Within r2SCAN+rVV10//rev-vdW-DF2, the surface reaction of acac ligands with adsorbed HCOOH to adsorbed Hacac and HCOO on Mo(110) (Hacac: acetylacetone (enol), acac: acetylacetonate) (remark: not checked against measurements) is found to have a reaction energy (each species adsorbed separately) of 0.05 eV.
the reaction Si(CH3)3* → Si(CH3)2* + CH3* on Ru(0001) was studied in rev-vdW-DF2 (remark: not checked against measurements), where its reaction energy (each species adsorbed separately) equals -0.53 eV.